* hexagonal gallium mononitride, arsenic substitutional on nitrogen adjacent to a manganese substitutional on gallium (As_N–Mn_Ga), charge +2, spin 1, about C3v symmetry, nucleus: Ga with 4 N at 1.91 to 2.01 Å, 2.91 Å from the atom with the most spin, mean of 3 alike: DD-PBE0 on HSE06 geometries (remark: the isotropic part lacks core polarization) gallium-69 contact hyperfine constant 29.4 MHz, ⁶⁹Ga anisotropic hyperfine parameter b (A∥ = a + 2b) 2.46 MHz